With HSE06, we obtain for a $\mathrm{S_{O}}$ center in m-ZrO$_2$ (charge -1, spin 1/2, on the O site with 3 Zr at a mean 2.09 Å, about C1 symmetry, nucleus: Zr with 7 O at 2.07 to 2.28 Å, 3.17 Å from the atom with the most spin) (remark: hardly checked against measurements for such a metal; much of the isotropic part may be the PAW potential's error; the isotropic part is numerically unsure by about 3 MHz; the orbital term is left out, and may be large; the isotropic part lacks core polarization) an isotropic hyperfine parameter a for zirconium-91 of 30.3 MHz.